Simulation summary

Crystal & Symmetry & Method & Result \\
\hline
yttrium actinium molybdenum oxide YAc$_2$MoO$_6$ & P2$_1$/c & r2SCAN+U & hole mass (along b) 2.9 m_e; hole mass (at 3° from a) 5.8 m_e; hole mass (at 3° from the normal to the ab plane) 16 m_e \\
NaInTeS & Cc & r2SCAN+rVV10 & hole mass (at 19° from the normal to the ab plane) 0.45 m_e; hole mass (along b) 1.1 m_e; hole mass (at 19° from a) 2.8 m_e \\
UMn$_{2}$Li$_{3}$Se$_{6}$ & C2/m & r2SCAN & hole mass (along b) 0.43 m_e; hole mass (at 2° from [101]) 0.75 m_e; hole mass (along [10−1]) 1.5 m_e \\
ordered Hf$_{0.5}$Zr$_{0.5}$Se$_2$ & C2/m & r2SCAN+rVV10 & hole mass (along b) 0.26 m_e; hole mass (along c) 0.26 m_e; hole mass (normal to the bc plane) 1.8 m_e \\